DFT results

rhombohedral NpO4Y (R-3m)
functional: r2SCAN meta-GGA
gain of a non-collinear order over the lowest collinear one: 0.0 meV per magnetic atom
gain of a non-collinear order with the crystal held: 0.0 meV per magnetic atom
gain of a non-coplanar order over the lowest flat or collinear one: 0.0 meV per magnetic atom
gain of the lowest order found, collinear or not, over the try's own: 54.4 meV per magnetic atom
net moment per magnetic atom with spins free to turn: 0.00 μB
magnetisation with spins free to turn: 0.00 T